EAM (force field) gives intermetallic Ta$_{3}$WMo$_{2}$ (No. 38) a shear modulus (Hill average) of 95.36 GPa, a Young's modulus (Hill average) of 252.0 GPa, a Poisson's ratio (Hill average) of 0.321, a longitudinal speed of sound in a polycrystal of 4.879 km/s, a transverse speed of sound in a polycrystal of 2.504 km/s and an elastic Debye temperature of 326.6 K.